Calculated properties

formula  system  method  I-C-I angle [degrees]
gaseous CClBrI2  name: bromochlorodiiodomethane  ωB97X-D3(BJ)  109
gaseous CCl2I2⁻  doublet, anion of: dichlorodiiodomethane  ωB97X-D3(BJ)  108